Computed values

compound; symmetry; case; functional; remark; result
IrSr₃; Pnma; -; r2SCAN; -; calculated band gap 0.0 eV
YCu4In; F-43m; -; r2SCAN; -; energy of formation -0.3 eV per atom
CuMg2InS4; Pmn21; -; HSEsol; -; net moment 0.0 μB per atom
UHTe; P6̄m2; -; r2SCAN, with independent particles; -; "film's extinction coefficient k at 365 nm 1.03; film's refractive index n at 365 nm 3.64"
CuAu-I ordered GaInAs₂; -; -; ensemble Monte Carlo (on r2SCAN's valleys corrected by HSE06); -; "fall of the electrons' velocity between the field of its maximum and twice that field 28 %; maximum drift velocity of electrons 2.82 10⁷ cm/s; field at which electrons reach 90% of their maximum velocity 2.1 kV/cm; electron mobility along the field by Monte Carlo 19000 cm²/(V s); field at the electrons' peak velocity 3.0 kV/cm; mean velocity of electrons over their first 50 nm at 100 kV/cm 7.00 10⁷ cm/s"
FeNb₂B₂; P4/mbm; gap: HSE06, wavelength: 365, period: 100, width: 30, height: 150; an index that was given by hand; with an index that was given by hand; "wire-grid extinction ratio at 365 nm 29.4 dB; wire-grid transmittance at 365 nm 65 %; film's refractive index n at 365 nm 2.55; film's extinction coefficient k at 365 nm 2.55"
WTi₂B₂; P4/mbm; -; r2SCAN; -; "plasma energy in r2SCAN 5.20 eV; resistivity at 300 K of a square wire 8 nm wide in r2SCAN 14.4 μΩ cm; phonon-limited resistivity at 77 K by Ziman's formula in r2SCAN 0.85 μΩ cm; Drude lifetime of the electrons at 300 K in r2SCAN 14.8 fs; rise of the phonon-limited resistivity with temperature at 300 K in r2SCAN 0.443 % per K; ratio of the highest to the lowest resistivity by direction 2.24"
K₃NO₄; Pnma; -; HSE06; -; energy of formation -1.0 eV per atom
Cu₃Er₂CsSe₅; Cmcm; -; r2SCAN, on the structure from HSEsol; -; electronic permittivity in r2SCAN 7.89
AlNiTh; P6̄2m; -; r2SCAN, for the best-conducting or the mean polarisation; above a zero of ε1 at 0.66 eV that is too damped to count; energy of the lowest plasmon for the best-conducting or the mean polarisation 14.74 eV
ZrScGe₄; Pmmn; -; r2SCAN; -; net moment 0.0 μB per atom
K3SbO4; P2/c; (011) surface; r2SCAN+rVV10; -; surface energy 0.5 J/m²